Simulation summary

According to rVV10, Si20H46N2O2Zn2 (space group P-1) has a volume per atom of 13 Å^3/atom.

According to PET-OMAD-S (machine-learned potential), Ti2MoC2 (space group P-6m2, No. 187) has a volume per atom of 12 Å^3/atom.

At the GGA-PBEsol level, Sc3FeO6 (space group Cmc2_1, No. 36) ((001)-layered antiferromagnetic order) shows a volume per atom of 11 Å^3/atom.

At the PET-OMat-S (machine-learned potential) level, neptunium hexaboride (space group P4/mmm, No. 123) shows a volume per atom of 10 Å^3/atom.